Simulation summary

crystal; symmetry; case; measured; theory; remark; result
Pb2KRbS3; Cm; -; -; HISS; -; "hole effective mass mh* harmonically averaged over directions 0.513 m₀; highest Γ-point phonon frequency of the simulation cell 276.6 cm^-1"
Rb2AuCuSe2; C2/m; -2% uniaxial strain along [001]; -; DFT (PBEsol); -; "lowest zone-centre optic mode frequency (negative when imaginary) 25.62 cm^-1; mean high-frequency relative permittivity 5.263; static refractive index n(0) averaged over directions 2.294"
CuIn4AlS8; P-42m; -; -; PET-OMat-S (machine-learned potential); -; lowest zone-centre optic mode frequency (negative when imaginary) 50.89 cm^-1
Sc2VPd3; P2/m; -; -; hybrid DFT (HSE06); -; net spin moment 0.5 μB per atom
Ca2CdIBr5; Cm; +2.4% uniaxial strain along [010], other dimensions held; -; PET-OMAD-S+D3(BJ) (machine-learned potential); -; lowest zone-centre optic mode frequency (negative when imaginary) 28.87 cm^-1
ZrAuAg; I4mm; -; -; DFT (PBEsol); -; cell volume per atom 18 Å^3/atom
PtMgSrGe2; I-4m2; (001) biaxial strain, ε = +2.25%; -; DFT (r2SCAN); -; "lattice constant a 4.387 Å; cell parameter along the c axis 10.94 Å; mass density 7.133 g/cm^3; average nearest-neighbor distance 2.744 Å; d_min(Pt–first shell) 2.636 Å; longest Pt–neighbour distance in the first coordination sphere 2.636 Å"
HgNa3F6; R3; -; -; BLYP; -; cell volume per atom 15 Å^3/atom
WTiGe; P-62m; -; -; PET-OMAD-S (machine-learned potential); without LO-TO splitting; highest-frequency Γ mode without LO–TO splitting 316 cm^-1
AlB3As4; R3m; -; -; DFT (r2SCAN); -; lowest zone-centre optic mode frequency (negative when imaginary) 76.51 cm^-1
NiV; P21/m; +1.6% strain along [010], no Poisson relaxation; -; DFT (r2SCAN); -; lowest zone-centre optic mode frequency (negative when imaginary) 131.0 cm^-1
ZnMgCdSSe2; Cc; ε_[010] = -1.5%, uniaxial; -; DFT (r2SCAN); without LO-TO splitting; highest-frequency Γ mode without LO–TO splitting 345 cm^-1
BiTlF4; P4/mmm; -; -; SCAN; -; computed VBM–CBM gap 3.9 eV
stishovite (silica); P42/mnm; -; C33 776 GPa (stishovite (rutile structure), 298 K), C44 252 GPa (stishovite (rutile structure), 298 K), Poisson's ratio 0.217 (stishovite, 298 K, isotropic aggregate average from single-crystal elastic constants), longitudinal speed of sound 11.92 km/s (stishovite, 300 K), transverse speed of sound 6.898 km/s (stishovite, 298 K, ultrasonic pulse), Debye temperature 1217 K (stishovite, from elastic constants, from room-temperature mean sound velocity); DFT (r2SCAN); -; "single-crystal elastic constant C33 768.1 GPa; single-crystal elastic constant C44 258.9 GPa; Poisson's ratio from the Hill-averaged bulk and shear moduli 0.206; polycrystalline longitudinal sound velocity 12.02 km/s; transverse elastic wave velocity in the polycrystal 7.313 km/s; Debye temperature from elastic constants 1213 K"
Pb2Zn2CaBa; P-3m1; -; -; hybrid DFT (HSE06); without LO-TO splitting; highest-frequency Γ mode without LO–TO splitting 177 cm^-1
rhombohedral perovskite potassium niobate; -; (11-20) biaxial strain, ε = -2%; -; r²SCAN+D3(BJ); -; "strain energy 9.033 meV per atom; mean in-plane stress σ∥ (positive = tensile) -6.044 GPa"
FeCaSrBaO6; F-43m; -; -; DFT (PBEsol); -; cell volume per atom 13 Å^3/atom
magnesium boron nitride; P4/mmm; ε_[001] = +1%, uniaxial; -; vdW-DF3-opt1; -; "strain energy 0.701 meV per atom; uniaxial tensile stress (negative in compression) 2.488 GPa"
Al5P3As2; R3m; -; -; hybrid DFT (HSE06); -; lowest zone-centre optic mode frequency (negative when imaginary) 63.63 cm^-1
SnSiO3; R-3; -; -; DFT (r2SCAN); without LO-TO splitting; highest-frequency Γ mode without LO–TO splitting 807 cm^-1
cubic perovskite CsMgCl3; Pm-3m; -; -; DFT (LDA); -; hole effective mass mh* harmonically averaged over directions 1.256 m₀
sodium gallate; R-3m; (0001) biaxial strain, ε = +2%; -; hybrid DFT (HSE06); -; "computed lowest direct bandgap 4.964 eV; strain energy 9.384 meV per atom; mean in-plane stress σ∥ (positive = tensile) 7.102 GPa"
B2NP; P-4m2; +1.2% biaxial strain in the (110) plane; -; PET-OMat-S (machine-learned potential); -; "direction-averaged lattice contribution to the thermal conductivity at room temperature 58.83 W m-1 K-1; 300 K lattice thermal conductivity (LTC) transverse to the c axis 62.60 W m-1 K-1; phonon thermal conductivity along the c-axis at room temperature 51.29 W m-1 K-1; lattice thermal conductivity (κxx + κyy + κzz)/3 at room temperature with one isotope per element 61.77 W m-1 K-1"
SnSi7; Amm2; ε_[001] = +0.75%, uniaxial; -; hybrid DFT (HSE06); -; computed VBM–CBM gap 0.7 eV
Al4InNAs4; Imm2; -; -; hybrid DFT (HSE06); -; cell volume per atom 20 Å^3/atom
WVC2; Pmm2; -; -; r²SCAN+SOC; -; cell volume per atom 10 Å^3/atom
Ru2SrO6; P-31m; (0001) biaxial strain, ε = -3%; -; PET-MAD-S 1.6+D3(BJ) (machine-learned potential); -; "strain energy 18.99 meV per atom; mean in-plane stress σ∥ (positive = tensile) -7.455 GPa"
InAgAuPd; I-4m2; -; -; DFT (r2SCAN); -; lowest zone-centre optic mode frequency (negative when imaginary) 86.25 cm^-1
InCu4Au; F-43m; -; -; PET-OMat-S (machine-learned potential); without LO-TO splitting; highest-frequency Γ mode without LO–TO splitting 301 cm^-1
3R graphite (carbon); -; ε_[11-20] = +1%, uniaxial; "unstrained C (graphite, P63/mmc): density 2267 kg/m³; unstrained C (graphite, rhombohedral (β), R-3m): a = 2.46, c = 10.1 Å"; r²SCAN+rVV10; -; "cell parameter along the c axis 10.04 Å; mass density 2.265 g/cm^3; average nearest-neighbor distance 1.418 Å; d_min(C–first shell) 1.418 Å; longest C–neighbour distance in the first coordination sphere 1.427 Å; ⟨ε⊥⟩ -0.038 %"
scheelite zirconium germanate; -; -; -; HSE06+BSE; -; "binding energy of the lowest zero-momentum exciton 0.490 eV; optical gap (lowest bright exciton) 5.434 eV; refractive index n at 589 nm with electron-hole interaction 2.190"
AlPS3; C2/m; -; -; rVV10; -; E_form -0.6 eV atom⁻¹